HSE gives W on C's site in C in Fd-3m (in its lowest form at each charge) a lowest principal value of the elastic dipole tensor for q = +1, EF = E_VBM (positive = expansive) of 39.8 eV, a P2 (principal elastic dipole components ordered P1 ≤ P2 ≤ P3, positive = expansive), q = +1, EF = E_VBM of 39.8 eV and a P1 in the +1 charge state for EF = Ev (elastic dipole principal values ordered P1 ≥ P2 ≥ P3, positive for dilatation of the crystal) of 51.5 eV.
DD-r2SCAN gives substitutional F on the As site in cubic GaAs (energetically preferred configuration in each charge state) a lowest principal value of the elastic dipole tensor for q = +2, EF = E_VBM (positive = expansive) of -1.4 eV, a P2 (principal elastic dipole components ordered P1 ≤ P2 ≤ P3, positive = expansive), q = +2, EF = E_VBM of 6.4 eV and a P1 in the +2 charge state for EF = Ev (elastic dipole principal values ordered P1 ≥ P2 ≥ P3, positive for dilatation of the crystal) of 7.0 eV.
r²SCAN gives a substitutional Sn dopant paired with the N interstitial in diamond cubic Si (energetically preferred configuration in each charge state) a minimum principal component of the elastic dipole tensor for q = 0 (positive = expansive) of -1.4 eV, a middle principal value of the elastic dipole tensor Pij at q = 0 (positive = expands the crystal) of 11.1 eV and an elastic dipole tensor, max. principal value (q = 0, > 0 for expansion) of 20.1 eV.
HSE gives substitutional Si on the Y site paired with a vacancy on the O sublattice in C-type Y2O3 (energetically preferred configuration in each charge state) (remark: not checked against measurements) a lowest principal value of the elastic dipole tensor for q = +1, EF = E_VBM (positive = expansive) of -11.3 eV, a P2 (principal elastic dipole components ordered P1 ≤ P2 ≤ P3, positive = expansive), q = +1, EF = E_VBM of -7.4 eV and a P1 in the +1 charge state for EF = Ev (elastic dipole principal values ordered P1 ≥ P2 ≥ P3, positive for dilatation of the crystal) of -6.0 eV.
r²SCAN predicts that interstitial Mn in bixbyite In2O3 in Ia-3 (in the lowest form on its migration path) (remark: the supercell may bias an open shell's anisotropy; not checked against measurements) has a lowest principal value of the elastic dipole tensor for q = +2, EF = E_VBM (positive = expansive) of 10.1 eV, a P2 (principal elastic dipole components ordered P1 ≤ P2 ≤ P3, positive = expansive), q = +2, EF = E_VBM of 10.1 eV and a P1 in the +2 charge state for EF = Ev (elastic dipole principal values ordered P1 ≥ P2 ≥ P3, positive for dilatation of the crystal) of 13.4 eV.
HSE gives substitutional Ta on the Hf site in ordered Hf0.5Zr0.5O2 in Pc (alloy with ordered site occupancies, energetically preferred defect structure taken separately for each charge) (remark: not checked against measurements) a lowest principal value of the elastic dipole tensor for q = +1, EF = E_VBM (positive = expansive) of -7.4 eV, a P2 (principal elastic dipole components ordered P1 ≤ P2 ≤ P3, positive = expansive), q = +1, EF = E_VBM of -5.4 eV and a P1 in the +1 charge state for EF = Ev (elastic dipole principal values ordered P1 ≥ P2 ≥ P3, positive for dilatation of the crystal) of -1.5 eV.
r²SCAN predicts that interstitial Pt in alpha-quartz SiO2 in P3221 (in its lowest form at each charge) (remark: not checked against measurements) has a minimum principal component of the elastic dipole tensor for q = 0 (positive = expansive) of 1.0 eV, a middle principal value of the elastic dipole tensor Pij at q = 0 (positive = expands the crystal) of 6.3 eV and an elastic dipole tensor, max. principal value (q = 0, > 0 for expansion) of 8.9 eV.
HSE predicts that substitutional Se on the O site in β-Ga2O3 in C2/m (energetically preferred configuration in each charge state) (remark: not checked against measurements) has a lowest principal value of the elastic dipole tensor for q = +2, EF = E_VBM (positive = expansive) of 6.3 eV, a P2 (principal elastic dipole components ordered P1 ≤ P2 ≤ P3, positive = expansive), q = +2, EF = E_VBM of 18.6 eV and a P1 in the +2 charge state for EF = Ev (elastic dipole principal values ordered P1 ≥ P2 ≥ P3, positive for dilatation of the crystal) of 25.0 eV.
r²SCAN gives an oxygen divacancy in α-BeO (energetically preferred configuration in each charge state) (remark: not checked against measurements) a lowest principal value of the elastic dipole tensor for q = +2, EF = E_VBM (positive = expansive) of 0.7 eV, a P2 (principal elastic dipole components ordered P1 ≤ P2 ≤ P3, positive = expansive), q = +2, EF = E_VBM of 1.9 eV and a P1 in the +2 charge state for EF = Ev (elastic dipole principal values ordered P1 ≥ P2 ≥ P3, positive for dilatation of the crystal) of 11.9 eV.
r²SCAN gives N on O's site next to a vacancy of O in hexagonal La2O3 in P-3m1 (in the lowest form on its migration path) (remark: a rival form or path lies close; not checked against measurements) a lowest principal value of the elastic dipole tensor for q = -1, EF = E_VBM (positive = expansive) of 4.7 eV, a P2 (principal elastic dipole components ordered P1 ≤ P2 ≤ P3, positive = expansive), q = -1, EF = E_VBM of 10.1 eV and a P1 in the -1 charge state for EF = Ev (elastic dipole principal values ordered P1 ≥ P2 ≥ P3, positive for dilatation of the crystal) of 10.5 eV.
r²SCAN gives substitutional Cu on the Sn site in tetragonal rutile SnO2 (energetically preferred configuration in each charge state) (remark: the supercell may bias an open shell's anisotropy; not checked against measurements) a lowest principal value of the elastic dipole tensor for q = -1, EF = E_VBM (positive = expansive) of -7.6 eV, a P2 (principal elastic dipole components ordered P1 ≤ P2 ≤ P3, positive = expansive), q = -1, EF = E_VBM of -5.3 eV and a P1 in the -1 charge state for EF = Ev (elastic dipole principal values ordered P1 ≥ P2 ≥ P3, positive for dilatation of the crystal) of -4.5 eV.
r²SCAN predicts that the H interstitial in θ-Al2O3 (in the lowest-energy configuration along its migration path) (remark: not checked against measurements) has a lowest principal value of the elastic dipole tensor for q = +1, EF = E_VBM (positive = expansive) of -0.8 eV, a P2 (principal elastic dipole components ordered P1 ≤ P2 ≤ P3, positive = expansive), q = +1, EF = E_VBM of 3.5 eV and a P1 in the +1 charge state for EF = Ev (elastic dipole principal values ordered P1 ≥ P2 ≥ P3, positive for dilatation of the crystal) of 6.0 eV.